Crystal; System; Functional; Remark; Result
free-standing single-layer graphene; one impact of a neutral 5 eV Cl atom, incident along the normal, aimed at a point 0.1 Å from the highest C atom, on a line that passes 0.10 Å from C at the top and 1.36 Å from C at the top, slab at 0 K, depths below the host's highest atom, negative above it; r²SCAN molecular dynamics; one trajectory, not a mean; kinetic energy of the impinging particle at a simulation time of 104.2 fs 1.04 eV
β-phase Si3N4(0001) with NH2 at 6.0 and NH at 6.0 per nm², following replacement of 6.0 NH2 per nm² with F; one impact of a neutral 25 eV Ar atom, incident along the normal, on a line that passes 0.14 Å from H 0.7 Å above the top and 0.53 Å from N 0.2 Å below the top, slab at 0 K, at the moment of the greatest force on the projectile; r²SCAN molecular dynamics; "the total energy wasn't well conserved; one trajectory, not a mean"; E_k(projectile) 7.86 eV
initially bare Cu(111) after adding 9.1 Cl per nm²; one impact of a neutral 15 eV Ar atom, incident along the normal, aimed at a point 0.1 Å from the highest Cu atom, on a line that passes 1.83 Å from Cl 1.6 Å above the top and 1.97 Å from Cl 1.6 Å above the top, slab at 0 K, depths below the host's highest atom, negative above it; r²SCAN molecular dynamics; one trajectory, not a mean; "kinetic energy of the impinging particle at a simulation time of 79.5 fs 0.17 eV; kinetic energy of the impinging particle at a simulation time of 119.7 fs 0.30 eV; kinetic energy of the impinging particle at a simulation time of 159.9 fs 0.35 eV; kinetic energy of the impinging particle at a simulation time of 200.1 fs 0.39 eV; kinetic energy of the impinging particle at a simulation time of 240.3 fs 0.46 eV; kinetic energy of the impinging particle at a simulation time of 280.5 fs 0.54 eV"
bare (110) face of Mo; one impact of a neutral 50 eV Ar atom, incident along the normal, on a line that passes 0.87 Å from Mo at the top and 0.84 Å from Mo 2.1 Å below the top, slab at 0 K, depths below the host's highest atom, negative above it; r²SCAN molecular dynamics; one trajectory, not a mean; "kinetic energy of the impinging particle at a simulation time of 0.8 fs 50.03 eV; kinetic energy of the impinging particle at a simulation time of 5 fs 50.00 eV; kinetic energy of the impinging particle at a simulation time of 9.2 fs 49.80 eV; kinetic energy of the impinging particle at a simulation time of 13.4 fs 48.77 eV; kinetic energy of the impinging particle at a simulation time of 17.7 fs 41.60 eV; kinetic energy of the impinging particle at a simulation time of 23 fs 18.44 eV"
bare (100) face of Si0.5Ge0.5 reconstructed into a p(2×2) pattern of tilted dimers; one impact of a neutral 5 eV H atom, incident along the normal, on a line that passes 0.80 Å from Ge at the top and 1.81 Å from Ge 1.5 Å below the top, slab at 0 K, depths below the host's highest atom, negative above it; r²SCAN molecular dynamics; one trajectory, not a mean; "kinetic energy of the impinging particle at a simulation time of 0.3 fs 5.09 eV; kinetic energy of the impinging particle at a simulation time of 2.3 fs 5.28 eV; kinetic energy of the impinging particle at a simulation time of 4.2 fs 6.25 eV; kinetic energy of the impinging particle at a simulation time of 6 fs 6.78 eV; kinetic energy of the impinging particle at a simulation time of 7.7 fs 2.51 eV; kinetic energy of the impinging particle at a simulation time of 8.4 fs 3.93 eV"
non-crystalline SiO2 having 1.4 free OH groups per nm² of surface; one impact of a neutral 35 eV Ar atom, incident along the normal, on a line that passes 0.34 Å from O 0.6 Å below the top and 1.46 Å from Si 1.2 Å below the top, slab at 0 K, depths below the host's highest atom, negative above it; r²SCAN molecular dynamics; "the total energy wasn't well conserved; one trajectory, not a mean; a learned potential made the glass"; "kinetic energy of the impinging particle at a simulation time of 38.3 fs 4.60 eV; kinetic energy of the impinging particle at a simulation time of 51.6 fs 4.55 eV; kinetic energy of the impinging particle at a simulation time of 92.1 fs 5.06 eV; kinetic energy of the impinging particle at a simulation time of 135.4 fs 1.07 eV; kinetic energy of the impinging particle at a simulation time of 216.9 fs 0.35 eV; kinetic energy of the impinging particle at a simulation time of 325.6 fs 0.49 eV"
H-terminated Si(111) (one H per surface Si atom); one impact of a neutral 25 eV Ar atom, incident along the normal, aimed at a point 0.1 Å from the highest Si atom, on a line that passes 0.10 Å from H 1.5 Å above the top and 0.10 Å from Si at the top, slab at 0 K, depths below the host's highest atom, negative above it; r²SCAN molecular dynamics; one trajectory, not a mean; "kinetic energy of the impinging particle at a simulation time of 35.1 fs 8.60 eV; kinetic energy of the impinging particle at a simulation time of 46.7 fs 3.69 eV; kinetic energy of the impinging particle at a simulation time of 112.8 fs 0.01 eV; kinetic energy of the impinging particle at a simulation time of 195.2 fs 0.23 eV; kinetic energy of the impinging particle at a simulation time of 273.1 fs 2.47 eV; kinetic energy of the impinging particle at a simulation time of 308.8 fs 2.54 eV"
fluorinated m-HfO2(-111) (18.3 F/nm²); one impact of a neutral 50 eV Ar atom, incident along the normal, aimed at a point 0.1 Å from the highest Hf atom, on a line that passes 0.54 Å from F 1.8 Å above the top and 0.10 Å from Hf at the top, slab at 0 K, depths below the host's highest atom, negative above it; r²SCAN molecular dynamics; "the total energy wasn't well conserved; one trajectory, not a mean"; "kinetic energy of the impinging particle at a simulation time of 27.5 fs 11.50 eV; kinetic energy of the impinging particle at a simulation time of 38.2 fs 6.89 eV; kinetic energy of the impinging particle at a simulation time of 70.2 fs 7.95 eV; kinetic energy of the impinging particle at a simulation time of 100.7 fs 8.27 eV; kinetic energy of the impinging particle at a simulation time of 121.2 fs 8.27 eV; kinetic energy of the impinging particle at a simulation time of 152 fs 8.31 eV"